Calculated properties

hcp Co (P63/mmc), +2.4% biaxial strain in the (0001) plane / DFT (PBEsol) / net spin moment: 1.6 μB/atom; vs measured: unstrained Co (hcp, P63/mmc): saturation moment per atom 1.715 μB (0 K)
NaCoO2 (Pmmn) / LDA+U (remark: doubtful) / net spin moment: 0.5 μB/atom
TaVO4 (Cmmm), +1.6% biaxial strain in the (001) plane / DFT (LDA) / net spin moment: 0.3 μB/atom
hexagonal ReVS4 (No. 187), fixed MoReS4 cell / DFT (LDA) / net spin moment: 0.0 μB/atom